| Formula | Symmetry | Theory | Mean spin splitting at the Fermi level in r2SCAN [meV] |
|---|---|---|---|
| Pt$_2$H | #187 | r2SCAN with spin-orbit coupling | 60 |
| MgIr$_3$ | #44 | r2SCAN with spin-orbit coupling | 136 |
| BaGa$_3$Sn | #107 | r2SCAN with spin-orbit coupling | 19 |
| Zr2PdSb3 | P-4m2 | r2SCAN with spin-orbit coupling | 48 |